First-principles data

crystal; space group; method; remark; bulk modulus K [GPa]
Pd5AgS; P4/mmm, no. 123; PET-OMat-S (machine-learned potential); -; 138
MgIr2Ga; P4/mmm, no. 123; DFT (PBEsol); -; 207
ordered KBeAs0.25P0.75; Imm2, no. 44; DFT (PBEsol); -; 47
K3In2GaO6; C2/m, no. 12; SevenNet-l3i5 (machine-learned potential); -; 86
LiAgZnGeTe4; I-4, no. 82; MACE-MPA-0 (machine-learned potential); -; 31
Sr2SiO4; Fddd, no. 70; PBE0+SOC; -; 91
RaCaSe2; R-3m, no. 166; SOGGA; -; 44
TiAuZn; P63/mmc, no. 194; DFT (PBEsol); -; 144
Zr2VAl3; R-3m, no. 166; HSE12s; doubtful; 115
MgBePN3; Cm, no. 8; PET-OMAD-S (machine-learned potential); -; 171
Mg2SiTe4; I-42m, no. 121; GAM; -; 22
In2GaAsP2; Cm, no. 8; DFT (PBEsol); -; 46